Compound	Symmetry	Functional	Compression modulus [GPa]
Cr2WO6	P321, #150	r2SCAN+U	209